## cyclo[CCCH₂CHCCHCHCH₂]* + * → cyclo[CCCH₂CHCCCHCH₂]* + H* over Rh(211)
harmonic transition-state theory on RPBE//rev-vdW-DF2 results
log10(kf/s⁻¹) at 200 °C: 10.7
log10(kf/s⁻¹) at 300 °C: 11.1
log10(kf/s⁻¹) at 400 °C: 11.4
300 °C reverse rate constant per site at unit coverages, log10(k/s⁻¹): 7.5

## the reaction SiH(CH3)3* → Si(CH3)3* + H* on Ru(0001)
harmonic transition-state theory on r2SCAN+rVV10//rev-vdW-DF2 results
remark: the same calculation in rev-vdW-DF2 missed its lab check on barriers; it probably has a faster way to split; the saddle is mainly another motion than the bond's breaking
log10(kf/s⁻¹) at 200 °C: 11.1
log10(kf/s⁻¹) at 300 °C: 11.4
log10(kf/s⁻¹) at 400 °C: 11.7
300 °C reverse rate constant per site at unit coverages, log10(k/s⁻¹): -1.6
log10 of the reaction probability per gas-surface collision at 300 °C: 0.0

## the reaction BF* → B* + F* on Mo(110)
harmonic transition-state theory on rev-vdW-DF2 results
remark: this method missed its lab check on barriers
log10(kf/s⁻¹) at 200 °C: -2.7
log10(kf/s⁻¹) at 300 °C: 0.0
log10(kf/s⁻¹) at 400 °C: 1.8
300 °C reverse rate constant per site at unit coverages, log10(k/s⁻¹): 3.5

## CH₃CH₂CH₂* → CH₃CHCH₂* + H* on Ir(111)
harmonic transition-state theory on r2SCAN+rVV10//rev-vdW-DF2 results
remark: the same calculation in rev-vdW-DF2 missed its lab check on barriers
log10(kf/s⁻¹) at 200 °C: 10.2
log10(kf/s⁻¹) at 300 °C: 10.6
log10(kf/s⁻¹) at 400 °C: 11.0
300 °C reverse rate constant per site at unit coverages, log10(k/s⁻¹): 6.4

## reaction HCl* → Cl* + H* on Si-terminated C54-TiSi2(111) precovered with 10.3 Cl per nm², in-plane cell area 1.36 nm²
harmonic transition-state theory on rev-vdW-DF2 results
remark: this method missed its lab check on clean surfaces' barriers; the surface itself rearranges; the layer rearranges into a lower form than its reference; an adsorbed state may be short-lived; the layer has a lower arrangement that the search missed; counts from the reactant's rearranged layer; may include a further rebuilding of the surface; the saddle is mainly another motion than the bond's breaking
log10(kf/s⁻¹) at 200 °C: 4.3
log10(kf/s⁻¹) at 300 °C: 5.6
log10(kf/s⁻¹) at 400 °C: 6.5
300 °C reverse rate constant per site at unit coverages, log10(k/s⁻¹): 1.5

## splitting of adsorbed TaNBr₂ into adsorbed TaNBr and one bromine adatom on the nitrogen-terminated (101̄1) plane of epsilon-phase TaN
harmonic transition-state theory on rev-vdW-DF2 results
remark: this method missed its lab check on barriers
log10(kf/s⁻¹) at 200 °C: 9.1
log10(kf/s⁻¹) at 300 °C: 9.6
log10(kf/s⁻¹) at 400 °C: 10.0
300 °C reverse rate constant per site at unit coverages, log10(k/s⁻¹): 8.2

## CCN* dissociation to CN* and C* over Si-terminated tetragonal MoSi₂ (112)
harmonic transition-state theory on rev-vdW-DF2 results
remark: this method missed its lab check on barriers
log10(kf/s⁻¹) at 200 °C: -5.8
log10(kf/s⁻¹) at 300 °C: -2.4
log10(kf/s⁻¹) at 400 °C: -0.1